formula  space group  system  theory  result
MgBeS2  Pna21  (110) surface  r2SCAN meta-GGA  ionization energy 6.97 eV
hexagonal Ag35Se  P-6m2, #187  -  r2SCAN meta-GGA  volume 17.5 Å³/atom
tetragonal Mo4TcAs4  I4/m, #87  -  r²SCAN+rVV10  energy of formation -0.28 eV/atom
Bi2TiO5  Cmc21  (310) surface  r2SCAN meta-GGA  ionization energy 7.01 eV
tetragonal Hf2Sb  I4/mmm, #139  -  DFT (PBEsol)  energy of formation -0.47 eV/atom
rhombohedral La4HfIr3O14  R-3m, #166  -  r2SCAN meta-GGA  energy of formation -2.60 eV/atom
tetragonal KBaMg3As3  P4/nmm, #129  -  r²SCAN+rVV10  density 3.82 g/cm³; energy above competing phases 27 meV/atom; cohesive energy 3.24 eV/atom
orthorhombic ordered In0.5Ga0.5As  Pna21, #33  -  r2SCAN meta-GGA  density 5.45 g/cm³; energy above competing phases 17 meV/atom; cohesive energy 3.15 eV/atom